Calculated properties

1. adsorbate-free Ir(111) surface, ordered monolayer of the sulfonic acid C4H10O3S (R-SO3H → RSO3* + ½ H2, R = butyl), 1-molecule cell, 5.24 molecules/nm²: BEEF-vdW on rev-vdW-DF2 geometries (remark: not checked against measurements; a thicker slab probably binds a little more strongly) grafting energy per molecule from the vapour onto the ungrafted surface (favourable when negative) -0.43 eV
2. clean (1̄11) surface of monoclinic ZrO₂, ordered monolayer of the carboxylic acid C7H5F9O2 (R-COOH → RCOO* + H*, R = 1H,1H,2H,2H-perfluorohexyl, H* on a surface anion), 1-molecule cell, 2.25 molecules/nm²: optB88-vdW on rev-vdW-DF2 geometries (remark: not checked against measurements) grafting energy per molecule from the vapour onto the ungrafted surface (favourable when negative) -3.14 eV
3. bare MgO(100), ordered monolayer of the amine C6H7N (R-NH2 → RNH2*, R = phenyl), 3.25 molecules per nm², 2 per cell: optB88-vdW on rev-vdW-DF2 geometries (remark: not checked against measurements) grafting energy per molecule from the vapour onto the ungrafted surface (favourable when negative) -1.15 eV
4. adsorbate-free Nb(110) surface, ordered monolayer of the phosphonic acid C6H7O3P (R-PO(OH)2 → RPO3H* + ½ H2, R = phenyl), 2-molecule cell, 3.72 molecules/nm²: r²SCAN+rVV10 on rev-vdW-DF2 geometries (remark: not checked against measurements; a ring has leant over, and binds through its carbons; a proton has passed between the heads, so the equation gives their average form) grafting energy per molecule from the vapour onto the ungrafted surface (favourable when negative) -4.12 eV
5. clean α-Al₂O₃(11̄02) surface, ordered monolayer of the thiol C6H6S (R-SH → RS* + H*, R = phenyl, H* on a surface anion), 2-molecule cell, 2.74 molecules/nm²: rev-vdW-DF2 (remark: not checked against measurements) grafting energy per molecule from the vapour onto the ungrafted surface (favourable when negative) -1.84 eV, SAM formation energy per area vs the unfunctionalized surface and gas-phase precursor (favorable when negative) -5.0 eV/nm²
6. bare hexagonal La2O3(0001), ordered monolayer of the alcohol C8H18O (R-OH → RO* + H*, R = octyl, H* on a surface anion), 2.99 molecules per nm², 2 per cell: BEEF-vdW on rev-vdW-DF2 geometries (remark: not checked against measurements; includes a rearrangement of the surface) grafting energy per molecule from the vapour onto the ungrafted surface (favourable when negative) -1.32 eV
7. adsorbate-free Ta(110) surface, ordered monolayer of the carboxylic acid C7H6O2 (R-COOH → RCOO* + ½ H2, R = phenyl), 2-molecule cell, 3.72 molecules/nm²: r²SCAN+rVV10 on rev-vdW-DF2 geometries (remark: not checked against measurements; a carboxylate has bent over, and binds through its carbon too) grafting energy per molecule from the vapour onto the ungrafted surface (favourable when negative) -4.10 eV
8. bare rutile SnO2(110), ordered monolayer of the carboxylic acid C7HF5O2 (R-COOH → RCOO* + H*, R = pentafluorophenyl, H* on a surface anion), 2.33 molecules per nm², 1 per cell: BEEF-vdW on rev-vdW-DF2 geometries (remark: not checked against measurements; sensitive to the slab's thickness) grafting energy per molecule from the vapour onto the ungrafted surface (favourable when negative) -2.48 eV